Simulation summary

| formula | space group | theory | net magnetic moment μ [Bohr magnetons per atom] |
|---|---|---|---|
| CaYTl | P63/mmc | r²SCAN | 0.00 |
| LaTeI | #62 | r2SCAN+rVV10 | 0.00 |